Calculated properties

According to DFT (PBEsol), V4CrCo3 (#123) has a formation energy of -0.10 eV/atom.